Ir(111), with a quarter layer of O in fcc hollows (2×2), band of the C-C stretch of CH bonded to two C and Ru (the lower in wavenumber of 2 such; 2 modes per cell) at the reacting site after the step RuCp2 → C10H9Ru* + H* (RuCp2 dissociates at a C-H bond of a ring), 1.0 nm² cell by r2SCAN+rVV10 (remark: such values missed their lab check in r2SCAN+rVV10; the product may have lower forms) → harmonic wavenumber of the band's lowest mode 1127 cm-1, harmonic wavenumber of the band's highest mode 1143 cm-1
CH2CCH adsorbed on the mixed nickel/silicon-terminated (111) face of NiSi already covered with 13.0 oxygen atoms per square nanometer, 1.16 nm² cell by rev-vdW-DF2 (remark: the surface itself rearranges; the layer rearranges into a lower form than its reference; an adsorbed state may be short-lived; the layer has a lower arrangement that the search missed; may include a further rebuilding of the surface) → net Bader charge on the adsorbate -1.96 e, work function change on adsorption -0.24 eV, highest harmonic wavenumber of the adsorbate 2976 cm-1
substitutional Zr on the S site in freestanding 2H-MoS2 monolayer by rev-vdW-DF2 (remark: such values missed their lab check) → transition level above valence band (+1/0) 0.09 eV, transition level below conduction band (+1/0) 1.64 eV, transition level relative to the vacuum level (+1/0) -6.07 eV, transition level above valence band (0/-1) 2.10 eV, transition level below conduction band (0/-1) -0.37 eV, transition level relative to the vacuum level (0/-1) -4.06 eV
amorphous SiO2 with 4.1 OH per nm², band of the rock of CH2 bonded to C and N (mixed with the rock of CH3 bonded to C; one mode per cell) at the reacting site after the step O-H* + (O)2Hf(NEtMe)2* → (O)3Hf(NEtMe)* + HNEtMe (earlier: Hf(NEtMe)4 binds at O-H and loses NEtMe as HNEtMe, then the grafted group loses NEtMe as HNEtMe to another O-H), 1.5 nm² cell by GGA-PBEsol (remark: such values missed their lab check in r2SCAN+rVV10; one small patch, and a learned potential made the glass; the product may have lower forms) → harmonic wavenumber 758 cm-1
bare (110)-oriented Mo, band of the symmetric Mo-C stretch of CH3 bonded to three Mo (mixed with the rock of CH3 bonded to three Mo; one mode per cell) at the reacting site after the step GaMe3 → GaMe2* + Me*, 1.1 nm² cell by GGA-PBEsol (remark: such values missed their lab check in r2SCAN+rVV10; the product may have lower forms) → harmonic wavenumber 452 cm-1
slab model of the orthorhombic Pca21 Hf0.5Zr0.5O2 (100) surface (free-standing, 6 cation layers), polar axis c, Hf and Zr in alternate planes, with 1 × (O replaced by 2 Cl) on each face per 26 Å² cell by one-shot HSE06 on r2SCAN+rVV10 orbitals and geometries (remark: not checked against measurements; the k-mesh can miss a band edge) → electron affinity (from the bulk band edge, polarization's positive face) 3.34 eV, electron affinity (from the bulk band edge, polarization's negative face) 3.89 eV
bare InP(110) following oxygen adsorption, 12.2 × 10¹⁴ cm⁻² O added, reaction O(g) → O(surface), 1.47 nm² cell by HSE06//r2SCAN+rVV10 (remark: r2SCAN+rVV10 missed its lab check on metals; a rebuilt layer, which a real surface needn't reach) → mean reaction energy (from zero up to this coverage) -5.66 eV
sublimation Nb2(OiPr)8(OMe)2(s) → Nb2(OiPr)8(OMe)2(g), molecular crystal, space group P-1, 1 formula unit per primitive cell, hypothetical packing copied from the Ta analogue by r2SCAN-D4//rev-vdW-DF2 (remark: the same calculation in rev-vdW-DF2 missed its lab check on differences between like compounds) → static sublimation energy (no vibrations) 125.9 kJ/mol, sublimation enthalpy at 298 K 123.6 kJ/mol, D4 dispersion part of the static sublimation energy 97.8 kJ/mol
N5Ta4 (space group I4/m), Ir_i migration by r2SCAN meta-GGA (remark: not checked against measurements) → migration barrier (along [001]) 4.26 eV, upper bound on the migration barrier (in all three dimensions) 4.44 eV, solution energy at the highest saddle (against bulk Ir) 8.72 eV
Ge, H_i-S_Ge associate, at the measured lattice, charge +1, C3v symmetry, atom: the defect's H, with 1 Ge as neighbours by r2SCAN meta-GGA (remark: the cell may be too small) → on-site force constant (stiffest axis, with all other atoms held) 16.6 eV/Å², on-site force constant (middle axis, with all other atoms held) 1.06 eV/Å², on-site force constant (softest axis, with all other atoms held) 1.05 eV/Å², harmonic zero-point energy with H less that with D 57 meV
bixbyite In2O3 (space group Ia-3), N_O-Mg_In associate, charge +1, spin 1/2, on the In site with 6 O at a mean 2.19 Å, about C1 symmetry, nucleus: In with 5 O at 2.12 to 2.24 Å and 1 N at 2.29 Å, 2.29 Å from the atom with the most spin by r2SCAN on HSE06 geometries (remark: the isotropic part lacks core polarization) → isotropic ¹¹⁵In hyperfine coupling a -126 MHz, axial ¹¹⁵In hyperfine coupling b (A∥ = a + 2b) 2.28 MHz
HBr adsorbed on chlorinated α-Al2O3(0001), with 5.1 terminal Cl and 5.1 bridging OH per nm², coverage 0.73 per nm², intact by r2SCAN+rVV10 → shortest hydrogen bond (Br-H···Cl, from the adsorbate's H to the acceptor) 2.23 Å, largest change in Br-H bond length on adsorption 0.019 Å
the aqueous cleavage of the Si-N bond of Si(NH2)F2-N(SiH3)2 (a cluster model of silicon nitride) by H2PO4⁻, 3 further explicit waters, etchant at 1 mol/L, associative path by ωB97M-V/C-PCM//B3LYP-D4 (remark: this method missed its lab check) → Gibbs energy of the reactant complex relative to the separated reactants (25 °C) 27.0 kJ/mol, Gibbs energy of the first intermediate relative to the separated reactants (adduct, 25 °C) -8.5 kJ/mol, Gibbs energy of the second transition state relative to the separated reactants (2 H transfers, 25 °C) 10.5 kJ/mol, Gibbs energy of the second intermediate relative to the separated reactants (adduct, 25 °C) -26.1 kJ/mol, Gibbs energy of the third transition state relative to the separated reactants (Si-O forms, 25 °C) -5.7 kJ/mol, Gibbs energy of the third intermediate relative to the separated reactants (adduct, 25 °C) -29.0 kJ/mol
V(110)/w-Al0.75Sc0.25N(0001)/V(110) capacitor in short circuit, 8 cation planes thick, ordered alloy with zigzag chains of the rarer cation, bcc V strained to fit the film, single domain, planes counted from the interface that the polarization points away from by r2SCAN+rVV10 (remark: not checked against measurements; the electrode is strained by up to 5.3%; an interface reacted) → out-of-plane polar cation-anion offset in cation plane 1 1.17 Å, out-of-plane polar cation-anion offset in cation plane 2 0.56 Å, out-of-plane polar cation-anion offset in cation plane 3 0.56 Å, out-of-plane polar cation-anion offset in cation plane 4 0.56 Å, out-of-plane polar cation-anion offset in cation plane 5 0.57 Å, out-of-plane polar cation-anion offset in cation plane 6 0.57 Å
AlN, V_N-Ge_Al associate, charge +1, spin 1/2, about Cs symmetry, nucleus: Al with 3 N at 1.86 to 1.89 Å, 3.11 Å from the atom with the most spin, mean of 2 alike by HSE06 hybrid DFT → quadrupole coupling eQVzz/h of ²⁷Al 13.5 MHz, field-gradient asymmetry η 0.35, net spin on the atom (in its Voronoi cell) 0.142 electrons, net s spin on the atom (in its PAW sphere) 0.013 electrons, net p spin on the atom (in its PAW sphere) 0.022 electrons, net d spin on the atom (in its PAW sphere) 0.008 electrons
bixbyite O3Sc2, N_i by DD-RSH-CAM → distance from the N atom to its nearest neighbour, O (charge +3) 1.24 Å, distance from the N atom to its nearest neighbour, O (charge +2) 1.32 Å, distance from the N atom to its nearest neighbour, O (charge 0) 1.31 Å, distance from the N atom to its nearest neighbour, O (charge -1) 1.43 Å
a-In-Zn-O (cation ratio In:Zn = 2:1), In atom (bonded to 5 O at 2.08 to 2.33 Å), defect-free, quenched sample 4 by LAK on r2SCAN geometries (remark: such values missed their lab check, which had only other elements; a learned potential made the glass; the sign means little, as η is near 1) → quadrupole coupling C_Q of ¹¹⁵In 143 MHz
slab model of the orthorhombic Pca21 ZrO2 (010) surface (free-standing, 6 cation layers), polar axis c, 2×1 cell, bare, doped with 1 Ge for Zr per 54 Å² cell, dopants in the outermost cation layer by r2SCAN+rVV10 (remark: not checked against measurements) → mean effective coordination number of Ge 3.9, mean bond length of Ge 1.785 Å, mean Bader charge of Ge 2.43 e, mean change in the bond vectors far from the dopants 0.01 Å
In on Hf's site near the interface of amorphous HfO2 on amorphous In3GaZn2O8, 5.6 Å into the amorphous HfO2 from interface 2, at a site bonded to 6 O by HSE06 hybrid DFT (remark: one site in one model; involves a charge at which the stack's own anions bond to each other; this method missed its lab check) → transition level above valence band of amorphous In3GaZn2O8 (+1/-1) 1.32 eV, transition level below conduction band of amorphous In3GaZn2O8 (+1/-1) 0.94 eV, transition level above valence band of amorphous HfO2 (+1/-1) 1.23 eV, transition level below conduction band of amorphous HfO2 (+1/-1) 4.33 eV
a-In-Ga-O (cation ratio In:Ga = 2:1), O atom (neighbours Ga at 1.89 Å (which has 5 O), Ga at 1.90 Å (4 O), In at 2.18 Å (5 O)), defect-free, quenched sample 1, 1 eV broadening, energy scale calibrated to ZnO's measured peak by r2SCAN with a full core hole (remark: not checked against measurements; a learned potential made the glass) → peak cross-section of the O K-edge absorption (1st of 3 peaks) 1.04 Mb, peak cross-section of the O K-edge absorption (2nd of 3 peaks) 1.06 Mb, peak cross-section of the O K-edge absorption (3rd of 3 peaks) 0.39 Mb
rutile SnO2 (space group P42/mnm), Tc on Sn's site, net spin 1 μB at charge +2 and 2 μB at charge +1 by HISS + one-dimensional multiphonon theory with HSE06 coupling (remark: such values missed their lab check badly, and real capture can be far faster) → direct multiphonon capture cross-section at 300 K (hole capture at charge +1) 1.2e-18 cm²
amorphous multicomponent oxide with In, Ga and Zn cations in a mole ratio of 2:1:3, O atom (of a hydroxyl; neighbours Ga at 1.89 Å (which has 5 O), Zn at 1.95 Å (4 O); H at 0.985 Å; 0.99 Å from the defect) at interstitial H (charge -1; as a hydroxyl; nearest metals Zn at 2.4 Å, Zn at 2.5 Å, Ga at 2.5 Å, In at 2.8 Å and Ga at 3.0 Å) by LAK ΔSCF on r2SCAN geometries (remark: a learned potential made the glass; metals trap two of the electrons, and in HSE06 such forms are almost never as stable as charge +1; includes a lasting rearrangement of the glass; without the cell's charged background, about 0.2 eV higher per unit of positive charge) → core-level O 1s binding-energy shift (relative to its element's mean in the defect-free film) 1.08 eV
amorphous HfOF2, reaction Hf* + F* + H2(g) → HfH* + HF(g) at a top Hf atom (originally bonded to 6 F), 1.39 nm² cell by HSE06-D3(BJ)//r2SCAN+rVV10 (remark: not checked against measurements; one site of one small amorphous model) → reaction energy of the ligand's uptake 1.98 eV
Y2O3(111) (bixbyite, hydroxylated, 3.1 bridging OH/nm²), band of the rock of CH3 bonded to Si (the 3rd highest in wavenumber of 3 such; one mode per cell) at the reacting site after the step O-H* + SiMe3(NMe2) → O-SiMe3* + HNMe2, 1.9 nm² cell by GGA-PBEsol (remark: such values missed their lab check in r2SCAN+rVV10; the product may have lower forms) → harmonic wavenumber 634 cm-1